Compound  System  Method  Remark  ¹⁷O quadrupolar coupling constant C_Q [MHz]  Electric field gradient asymmetry parameter
amorphous form of InGaZnO<sub>4</sub>  O atom (bonded to 1 In and 2 Ga at 1.81 to 2.09 Å), quenched structure 5, no defects  r2SCAN meta-GGA  such values missed their lab check; a learned potential made the glass  5.40  0.58